First-principles data

Compound	Space group	Theory	Result
Rb2Si4O9	P-1	an optimally tuned hybrid (PBE-based, with a spin-orbit correction)	excess of the minimum direct energy gap over Eg as predicted by the optimally tuned hybrid 0.00 eV
BP3O6N2	C2	an optimally tuned hybrid (PBE-based)	excess of the minimum direct energy gap over Eg as predicted by the optimally tuned hybrid 0.54 eV; tuned percentage of short-range HF exchange 33.3 %; spread of the Wannier function used for tuning 1.52 Å²
SrHgO2	R-3m	an optimally tuned hybrid (PBE-based, with a spin-orbit correction)	excess of the minimum direct energy gap over Eg as predicted by the optimally tuned hybrid 0.21 eV
BaPtH3	C2/c	an optimally tuned hybrid (PBE-based, with a spin-orbit correction)	excess of the minimum direct energy gap over Eg as predicted by the optimally tuned hybrid 0.51 eV
YScO2(O2)	Cm	an optimally tuned hybrid (PBE-based, with a spin-orbit correction)	excess of the minimum direct energy gap over Eg as predicted by the optimally tuned hybrid 0.19 eV
HP3-SiS2	-	an optimally tuned hybrid (PBE-based)	excess of the minimum direct energy gap over Eg as predicted by the optimally tuned hybrid 0.12 eV; tuned percentage of short-range HF exchange 32.6 %; spread of the Wannier function used for tuning 1.86 Å²
Sc2Si4O11	C2	an optimally tuned hybrid (PBE-based)	excess of the minimum direct energy gap over Eg as predicted by the optimally tuned hybrid 0.22 eV; tuned percentage of short-range HF exchange 32.7 %; spread of the Wannier function used for tuning 0.91 Å²
CdAl2SiN4	Pmn2_1	an optimally tuned hybrid (PBE-based, with a spin-orbit correction)	excess of the minimum direct energy gap over Eg as predicted by the optimally tuned hybrid 0.27 eV
anatase (TiO2)	-	an optimally tuned hybrid (PBE-based)	excess of the minimum direct energy gap over Eg as predicted by the optimally tuned hybrid 0.34 eV; tuned percentage of short-range HF exchange 20.6 %; spread of the Wannier function used for tuning 1.12 Å²
CaB2O4	P6/mcc	an optimally tuned hybrid (PBE-based)	excess of the minimum direct energy gap over Eg as predicted by the optimally tuned hybrid 0.00 eV; tuned percentage of short-range HF exchange 35.3 %; spread of the Wannier function used for tuning 1.52 Å²
Zn3Si2O7	P2_1	an optimally tuned hybrid (PBE-based, with a spin-orbit correction)	excess of the minimum direct energy gap over Eg as predicted by the optimally tuned hybrid 0.00 eV
Ca7Si16O39	R-3	an optimally tuned hybrid (PBE-based)	excess of the minimum direct energy gap over Eg as predicted by the optimally tuned hybrid 0.00 eV; tuned percentage of short-range HF exchange 34.6 %; spread of the Wannier function used for tuning 0.95 Å²
ferroelectric LiNbO3	R3c	an optimally tuned hybrid (PBE-based, with a spin-orbit correction)	excess of the minimum direct energy gap over Eg as predicted by the optimally tuned hybrid 0.09 eV
CaAgTeF	P4/nmm	an optimally tuned hybrid (PBE-based, with a spin-orbit correction)	excess of the minimum direct energy gap over Eg as predicted by the optimally tuned hybrid 0.00 eV
ordered Ge0.5Si0.5C	Pmc2_1	an optimally tuned hybrid (PBE-based, with a spin-orbit correction)	excess of the minimum direct energy gap over Eg as predicted by the optimally tuned hybrid 0.46 eV
W2Si3O12	Pbcn	an optimally tuned hybrid (PBE-based, with a spin-orbit correction)	excess of the minimum direct energy gap over Eg as predicted by the optimally tuned hybrid 0.08 eV
Cu2AuTaTe4	P-42m	an optimally tuned hybrid (PBE-based, with a spin-orbit correction)	excess of the minimum direct energy gap over Eg as predicted by the optimally tuned hybrid 0.69 eV
ZnAl2SnN4	P-42m	an optimally tuned hybrid (PBE-based, with a spin-orbit correction)	excess of the minimum direct energy gap over Eg as predicted by the optimally tuned hybrid 0.00 eV
MoO3	R3c	an optimally tuned hybrid (PBE-based, with a spin-orbit correction)	excess of the minimum direct energy gap over Eg as predicted by the optimally tuned hybrid 0.10 eV
LaAlO3	I4/mcm	an optimally tuned hybrid (PBE-based, with a spin-orbit correction)	excess of the minimum direct energy gap over Eg as predicted by the optimally tuned hybrid 0.06 eV
tetragonal scheelite BiVO4	-	an optimally tuned hybrid (PBE-based, with a spin-orbit correction)	excess of the minimum direct energy gap over Eg as predicted by the optimally tuned hybrid 0.08 eV
γ-BiB3O6	-	an optimally tuned hybrid (PBE-based, with a spin-orbit correction)	excess of the minimum direct energy gap over Eg as predicted by the optimally tuned hybrid 0.00 eV
Cs2HgSiTe4	C2	an optimally tuned hybrid (PBE-based, with a spin-orbit correction)	excess of the minimum direct energy gap over Eg as predicted by the optimally tuned hybrid 0.28 eV
TlCu3In6SiTe13	R3	an optimally tuned hybrid (PBE-based, with a spin-orbit correction)	excess of the minimum direct energy gap over Eg as predicted by the optimally tuned hybrid 0.02 eV
TiGeO4	Cmmm	an optimally tuned hybrid (PBE-based, with a spin-orbit correction)	excess of the minimum direct energy gap over Eg as predicted by the optimally tuned hybrid 0.00 eV
Cu2ZnBr4	I-42m	an optimally tuned hybrid (PBE-based, with a spin-orbit correction)	excess of the minimum direct energy gap over Eg as predicted by the optimally tuned hybrid 0.00 eV
BN	F-43m	an optimally tuned hybrid (PBE-based)	excess of the minimum direct energy gap over Eg as predicted by the optimally tuned hybrid 4.87 eV; tuned percentage of short-range HF exchange 30.1 %; spread of the Wannier function used for tuning 1.15 Å²
LiBeP	R3m	an optimally tuned hybrid (PBE-based)	excess of the minimum direct energy gap over Eg as predicted by the optimally tuned hybrid 1.22 eV; tuned percentage of short-range HF exchange 24.9 %; spread of the Wannier function used for tuning 2.99 Å²
CsZnAuTe2	Cmme	an optimally tuned hybrid (PBE-based, with a spin-orbit correction)	excess of the minimum direct energy gap over Eg as predicted by the optimally tuned hybrid 0.50 eV
ScAl2N3	Pmn21	an optimally tuned hybrid (PBE-based)	excess of the minimum direct energy gap over Eg as predicted by the optimally tuned hybrid 0.44 eV; tuned percentage of short-range HF exchange 23.0 %; spread of the Wannier function used for tuning 1.54 Å²
ordered AlSb0.25As0.75	Pmn2_1	an optimally tuned hybrid (PBE-based, with a spin-orbit correction)	excess of the minimum direct energy gap over Eg as predicted by the optimally tuned hybrid 0.00 eV
Pd2SeI2	P4_12_12	an optimally tuned hybrid (PBE-based, with a spin-orbit correction)	excess of the minimum direct energy gap over Eg as predicted by the optimally tuned hybrid 0.10 eV